Simulation summary

According to LAK on r2SCAN geometries, a Zn atom (bonded to 4 O; 3.84 Å from the defect) at interstitial H (charge -1; as a hydroxyl; nearest metals Zn at 2.4 Å, Zn at 2.5 Å, Ga at 2.5 Å, Ga at 2.8 Å and In at 3.2 Å) in amorphous indium gallium zinc oxide with an atomic ratio of In:Ga:Zn = 1:1:4 (remark: such values missed their lab check; a learned potential made the glass; it may ionize in a larger cell; metals trap two of the electrons, and in HSE06 such forms are almost never as stable as charge +1; includes a lasting rearrangement of the glass) has a ⁶⁷Zn quadrupolar coupling constant C_Q of 40.8 MHz. At the HSE06 on r2SCAN geometries level, a Zn atom (bonded to 4 O at 1.86 to 2.34 Å) in non-crystalline InGaZnO$_{4}$ formed by cooling at 270 kelvin per picosecond (defect-free, melt-quenched sample 8) (remark: such values missed their lab check; a learned potential made the glass) shows a ⁶⁷Zn quadrupolar coupling constant C_Q of 43.7 MHz.